Calculated properties

When CaCu3Ge4O12 (Im-3) is calculated with GGA-PBEsol, the volume is 9.5 Å³ per atom.

When F2 Mo1 O2 (Cmcm) is calculated with rev-vdW-DF2, the volume is 13.1 Å³ per atom.

When Sr5Ca3Ni2S12 (R32) is calculated with PET-OMat-S (machine-learned potential), the volume is 23.2 Å³ per atom.

We ran r²SCAN+D3(BJ) on Hf1 Se2 Te4 Ti1 Zr1 (Cm) and found that its volume is 28.0 Å³ per atom.